orthorhombic Y3PdGe2 (space group Pnma) by r2SCAN -> volume 23 Å³ per atom
orthorhombic Ba2TiReO6 (space group Pmma) by r2SCAN+U -> volume 13 Å³ per atom